a constant relaxation time in r2SCAN with spin-orbit coupling run on In2CaSe4 (R-3m), temperature: 300, doping: 20 finished: thermopower at room temperature for electron doping of 10²⁰ cm⁻³ within the constant scattering time approximation = -26 μV K⁻¹, constant-relaxation-time thermoelectric power for 10²⁰ holes/cm³ at room temperature = 102 μV K⁻¹
a constant relaxation time in r2SCAN with spin-orbit coupling run on ordered As2Se1.5S1.5 (Cm), temperature: 300, doping: 20 finished: thermopower at room temperature for electron doping of 10²⁰ cm⁻³ within the constant scattering time approximation = -96 μV K⁻¹, constant-relaxation-time thermoelectric power for 10²⁰ holes/cm³ at room temperature = 189 μV K⁻¹